Computed values

Fm-3m BaF2(110) on P63/mmc LiO(11-20); r²SCAN+rVV10 with HSE06 band edges; VBO (film relative to the substrate) -3.39 eV; CBO (film relative to the substrate) 1.08 eV